DFT results

O interstitial at the SiO2/Si0.75Ge0.25(001) interface (Si0.75Ge0.25 strained to Si), depth 0.1 Å in Si0.75Ge0.25 (interface 1), 2-fold Si coordination for q = 0, 2-fold for q = -2 | TASK (remark: one site in one model; one charge is only metastable; its rebonding leaves an atom further out short of a bond; the same calculation in HSE06 missed its lab check) | 0/-1 CTL relative to the Si0.75Ge0.25 VBM 3.48 eV | 0/-2 CTL relative to the Si0.75Ge0.25 VBM 2.07 eV
Cu on Si's site near the interface of pseudomorphic Si0.75Ge0.25 on Si(001), 2.0 Å into the Si from interface 1, at a site bonded to 4 Si | HSE06 (remark: one site in one model) | 0/-1 CTL relative to the Si0.75Ge0.25 VBM 0.23 eV | depth of the (0/-1) level below the Si0.75Ge0.25 conduction band minimum 0.68 eV | trap energy ET − EV for the 0/-1 transition, referenced to the Si valence band 0.49 eV | trap level depth Ec − Et for the 0/-1 transition, relative to Ec of silicon 0.63 eV | -1/-2 CTL relative to the Si0.75Ge0.25 VBM 0.69 eV | depth of the (-1/-2) level below the Si0.75Ge0.25 conduction band minimum 0.22 eV